Simulation summary

titanium palladium germanide (TiPdGe) [Pnma] / DFT (r2SCAN) / Wulff shape elongation 1.06 / Wulff shape flatness 1.07 / area fraction of the dominant facet family in the Wulff shape 30.3 % / ⟨γ⟩_Wulff 1.73 J/m2 / energy of formation for a particle 5 nanometres in size -0.521 eV atom⁻¹ / Wulff shape sphericity Ψ 0.94
yttrium palladium telluride (YPd5Te) [P4/mmm] / DFT (r2SCAN) / Wulff shape elongation 1 / Wulff shape flatness 1.688 / area fraction of the dominant facet family in the Wulff shape 31 % / ⟨γ⟩_Wulff 0.96 J/m2 / energy of formation for a particle 5 nanometres in size -0.493 eV atom⁻¹ / Wulff shape sphericity Ψ 0.90
Ac4InTe3 [Pm-3m] / r²SCAN+rVV10 / Wulff shape elongation 1 / Wulff shape flatness 1 / ⟨γ⟩_Wulff 0.622 J/m2 / energy of formation for a particle 5 nanometres in size -1.293 eV atom⁻¹
τ-V2Co21B6 / DFT (r2SCAN) / Wulff shape elongation 1 / Wulff shape flatness 1 / ⟨γ⟩_Wulff 2.78 J/m2 / energy of formation for a particle 5 nanometres in size 0.036 eV atom⁻¹ / Wulff shape sphericity Ψ 0.98 / relative area of the {100} form in the equilibrium morphology 4 %
Y3TaN4 [Cmmm] / DFT (r2SCAN) / Wulff shape elongation 1.1 / Wulff shape flatness 1.01 / area fraction of the dominant facet family in the Wulff shape 69 % / ⟨γ⟩_Wulff 1.204 J/m2 / energy of formation for a particle 5 nanometres in size -1.594 eV atom⁻¹ / Wulff shape sphericity Ψ 0.81
Hf3GeO8 [I-42m] / r²SCAN+rVV10 / Wulff shape elongation 1 / Wulff shape flatness 1.11 / area fraction of the dominant facet family in the Wulff shape 41 % / ⟨γ⟩_Wulff 1.84 J/m2 / energy of formation for a particle 5 nanometres in size -3.219 eV atom⁻¹ / Wulff shape sphericity Ψ 0.95
A-site-ordered perovskite LaCu3Ru4O12 / DFT (r2SCAN) (remark: with most of the surface rearranged) / Wulff shape elongation 1 / Wulff shape flatness 1 / ⟨γ⟩_Wulff 1.506 J/m2 / energy of formation for a particle 5 nanometres in size -1.256 eV atom⁻¹ / Wulff shape sphericity Ψ 0.98
Pu2B3C2 [Cmmm] / DFT (r2SCAN) / Wulff shape elongation 1.73 / Wulff shape flatness 1.08 / area fraction of the dominant facet family in the Wulff shape 73 % / ⟨γ⟩_Wulff 1.37 J/m2 / energy of formation for a particle 5 nanometres in size -0.302 eV atom⁻¹
titanium telluride (Ti5Te8) [C2/m] / DFT (r2SCAN) / Wulff shape elongation 1.51 / Wulff shape flatness 1.09 / area fraction of the dominant facet family in the Wulff shape 72 % / ⟨γ⟩_Wulff 0.311 J/m2 / energy of formation for a particle 5 nanometres in size -0.780 eV atom⁻¹
scandium silicide (ScSi) [Pnma] / DFT (r2SCAN) / Wulff shape elongation 1.07 / Wulff shape flatness 1.13 / area fraction of the dominant facet family in the Wulff shape 31 % / ⟨γ⟩_Wulff 1.43 J/m2 / energy of formation for a particle 5 nanometres in size -0.656 eV atom⁻¹ / Wulff shape sphericity Ψ 0.93
Y2Ir5B4 [Fmmm] / DFT (r2SCAN) / Wulff shape elongation 1.03 / Wulff shape flatness 1.06 / area fraction of the dominant facet family in the Wulff shape 29.8 % / ⟨γ⟩_Wulff 2.11 J/m2 / energy of formation for a particle 5 nanometres in size -0.599 eV atom⁻¹ / Wulff shape sphericity Ψ 0.96
SrAg8Ga4 intermetallic [I4/mmm] / r²SCAN+rVV10 / Wulff shape elongation 1 / Wulff shape flatness 1.094 / area fraction of the dominant facet family in the Wulff shape 33 % / ⟨γ⟩_Wulff 1.10 J/m2 / energy of formation for a particle 5 nanometres in size 0.014 eV atom⁻¹ / Wulff shape sphericity Ψ 0.97